Computed values

[transition-state theory on HSE06-D3(BJ)//r2SCAN+rVV10] methylated amorphous SiO2 as a model for SiOCH, with 2.8 Si–CH3 nm⁻² and 1.4 OH nm⁻², reaction AlH3(NMe3) → AlH3* + NMe3 (AlH3(NMe3) = trihydrido(trimethylamine)aluminium), 1.45 nm² cell, gas at 10 Pa (remark: r2SCAN+rVV10 missed its lab check on sticking probabilities; one patch of a glass that a learned potential made; the saddle may be that of another motion; the slab may have a lower form; with estimated vibrations): log10 of the surface reaction rate constant relative to the adsorbed state, k in s⁻¹, T = 250 °C = 3.6